Simulation summary

| Formula | Space group | Case | Method | Remark | Result | experimental value |
|---|---|---|---|---|---|---|
| krypton | P6₃/mmc | under an applied pressure of 3 GPa | DFT-LDA | - | atomic volume 30.5 A^3/atom | - |
| BFO | R3̄c | - | HSE | - | maximum atom-resolved spin moment 4.191 μ_B | BiFeO3 (perovskite, R3c): ordered moment = 3.7 μB (for Fe, neutron diffraction) |
| MoW₂TaAs₄ | Pmm2 | - | SCAN | - | heat of formation -0.11 eV per atom | - |
| HgCd₂Mg₂SeTe₄ | Cm | (010) in-plane biaxial strain of -3% | SCAN+rVV10 | - | strain energy Es 12.91 meV per atom; average in-plane stress (tensile positive) -1.959 GPa | - |
| Zr₃P₄ | R3̄m | - | GGA-PBEsol | without LO-TO splitting | maximum zone-center phonon frequency (no LO-TO splitting) 397 cm-1 | - |
| PbGeTe4 | I422 | - | r²SCAN | - | atomic volume 31.3 A^3/atom | - |
| RuSrBa₂Se₆ | R3̄ | - | AM05 | - | average DOS within approximately ±0.2 eV of the Fermi level 0.874 states/eV per atom; near-EF spin polarization 13.80 %; maximum atom-resolved spin moment 1.083 μ_B | - |
| ScYAs₂ | R3̄m | - | PET-OMAD-S (machine-learned potential) | - | incompressibility 84 GPa | - |
| YCo4Sn | Cmmm | - | r²SCAN+rVV10 | - | atomic volume 15.6 A^3/atom | - |
| Ge₃Sn₂C₃ | Fmm2 | - | HSE | - | lowest optical-branch frequency at the BZ center (negative for an imaginary mode) 115.6 cm-1 | - |
| Ti3Si3Mo2Ru4 | I4/mmm | - | MS0 | - | atomic volume 13.7 A^3/atom | - |
| thallium arsenic selenide | R3m | under an applied pressure of 0.5 GPa | HSE | - | lowest optical-branch frequency at the BZ center (negative for an imaginary mode) 18.34 cm-1 | - |
| hexagonal MnCoGe | P63/mmc | -3% uniaxial strain along [11-20] | SevenNet-0 (machine-learned potential) | - | strain energy Es 6.570 meV per atom; applied uniaxial stress (σ > 0 for tension) -5.540 GPa | - |
| TaWMo2As4 | Amm2 | on the lattice of TaWMo2P4 | GGA-PBEsol | - | average DOS within approximately ±0.2 eV of the Fermi level 0.363 states/eV per atom | - |
| RuIn2 | Fddd | - | r²SCAN+rVV10 | doubtful: it includes the strain energy of another functional's geometry | heat of formation -0.04 eV per atom | - |
| TaHfAsP | P6₃mc | - | GGA-PBEsol | - | incompressibility 165 GPa | - |
| ZnBaOSe | P6₃mc | lattice fixed to that of BaZnOS | r²SCAN+D3(BJ) | - | static εr 9.9 | - |
| β-dimagnesium silicide | - | (110) in-plane biaxial strain of +3% | PET-OMAD-S (machine-learned potential) | - | lowest optical-branch frequency at the BZ center (negative for an imaginary mode) 229.7 cm-1 | - |
| AlWO₄ | Cmmm | (010) in-plane biaxial strain of +2.4% | HSE | - | calculated band-gap energy 0.00 eV | - |
| trigonal barium silicide | P3̄m1 | +2.4% axial strain in the [0001] direction | GGA-PBEsol | - | average DOS within approximately ±0.2 eV of the Fermi level 0.354 states/eV per atom; ⟨vF⟩ 5.988 10⁵ m/s; strain energy Es 2.804 meV per atom; applied uniaxial stress (σ > 0 for tension) 1.374 GPa | - |
| Si₂CN₄ | Aea2 | +1.2% axial strain in the [100] direction | GFN1-xTB (tight binding) | - | lowest optical-branch frequency at the BZ center (negative for an imaginary mode) 124.1 cm-1 | - |
| ZnRb₂O₂ | Ibam | lattice fixed to that of K₂ZnO₂ | r²SCAN | without LO-TO splitting | maximum zone-center phonon frequency (no LO-TO splitting) 532 cm-1 | - |
| Ga₅InSe₅S | Cm | under an applied pressure of 3 GPa | r²SCAN+D3(BJ) | - | calculated lowest direct bandgap 1.423 eV | - |
| Ti₂YN₃ | P3̄m1 | lattice fixed to that of YZr₂N₃ | HSE03+SOC | - | calculated band-gap energy 0.00 eV | - |